compound; symmetry; system; theory; remark; result; experimental value
Cs4HgP2; R-3m; -; DFT-PBEsol; -; "hole conductivity effective mass (directional harmonic mean) 1.060 mₑ; GH 6.43 GPa; Young's modulus (Voigt–Reuss–Hill average) 16.79 GPa; elastic modulus C11 24.23 GPa; elastic modulus C12 10.14 GPa"; -
monoclinic AuBiTe2O8; P2; -; DFT-PBEsol; -; hole conductivity effective mass (directional harmonic mean) 2.474 mₑ; -
trigonal K3Sb2Cl9; P321; -; mBJ; -; hole conductivity effective mass (directional harmonic mean) 0.903 mₑ; -
monoclinic InGaO3; Cm; uniaxially strained by -1% along [010]; DFT-PBE; -; "hole conductivity effective mass (directional harmonic mean) 4.088 mₑ; strain energy Es 0.776 meV per atom; uniaxial stress σ (positive in tension) -1.813 GPa"; -
rhombohedral ZrSnGeSi3N8; R3m; uniaxially strained by +1.2% along [0001]; DFT (LDA); -; hole conductivity effective mass (directional harmonic mean) 0.433 mₑ; -
orthorhombic GaAlN2; Pmn2_1; -; DFT (LDA); -; hole conductivity effective mass (directional harmonic mean) 0.614 mₑ; -
rhombohedral Sn4S5Se3; R3m; -; DFT (LDA); -; hole conductivity effective mass (directional harmonic mean) 0.882 mₑ; -
monoclinic CaLuScTe2Se2; P2/m; -; DFT-PBEsol; -; hole conductivity effective mass (directional harmonic mean) 0.251 mₑ; -
GaS; -; two-dimensional crystal; PBE+D3(BJ); doubtful; hole conductivity effective mass (directional harmonic mean) 3.015 mₑ; -
double perovskite Rb2AgSbBr6; -; -; DFT-PBEsol; -; hole conductivity effective mass (directional harmonic mean) 0.300 mₑ; -
soda niter (NaNO3); -; at 6 GPa; DFT (LDA); doubtful; hole conductivity effective mass (directional harmonic mean) 6.551 mₑ; -
2H-SiC; P6_3mc; -2.25% axial strain along [11-20] at fixed cross-section; GLLB-SC; -; hole conductivity effective mass (directional harmonic mean) 0.699 mₑ; unstrained SiC (α, hexagonal, P63mc): hole mass = 1 m_e
tetragonal Cs2ClBr; P4/mmm; -; DFT-r2SCAN; -; hole conductivity effective mass (directional harmonic mean) 1.177 mₑ; -
orthorhombic HfZrTi2O8; Pmmm; under biaxial strain of -2% in the (001) plane; DFT-r2SCAN; -; "hole conductivity effective mass (directional harmonic mean) 2.382 mₑ; strain energy Es 18.14 meV per atom; avg. in-plane stress (+ = tension) -13.05 GPa"; -
tetragonal Ba2ZrSnO6; P4/mmm; -; DFT (LDA); doubtful; hole conductivity effective mass (directional harmonic mean) 1.185 mₑ; -
trigonal Sc4GeTe7; P-3m1; -; rev-vdW-DF2; -; hole conductivity effective mass (directional harmonic mean) 0.393 mₑ; -
Na3AlCSe; Ima2; -2% biaxial strain in the (001) plane; WC; -; hole conductivity effective mass (directional harmonic mean) 1.563 mₑ; -
WMoS3Se; Cm; -; r²SCAN+rVV10; -; hole conductivity effective mass (directional harmonic mean) 0.754 mₑ; -
trigonal GaAl2N3; P3m1; uniaxially strained by +3% along [0001]; DFT-PBEsol; doubtful; hole conductivity effective mass (directional harmonic mean) 0.553 mₑ; -
cubic perovskite RbPbCl3; Pm-3m; at 0.5 GPa; DFT-PBE; -; hole conductivity effective mass (directional harmonic mean) 0.201 mₑ; -
tetragonal PbTi2SnO6; P4mm; under biaxial strain of +1.5% in the (110) plane; DFT-PBEsol; -; "hole conductivity effective mass (directional harmonic mean) 0.478 mₑ; strain energy Es 1.936 meV per atom; avg. in-plane stress (+ = tension) 1.827 GPa"; -
monoclinic Sn4SSe7; C2; cell parameters taken from Ge4SSe7; DFT-PBE; -; hole conductivity effective mass (directional harmonic mean) 0.373 mₑ; -
Ca2ZrHfO6; P4mm; -; WC; doubtful; hole conductivity effective mass (directional harmonic mean) 1.635 mₑ; -
theta-Al2O3; C2/m; uniaxially strained by +1.6% along [010]; AM05; -; hole conductivity effective mass (directional harmonic mean) 4.269 mₑ; -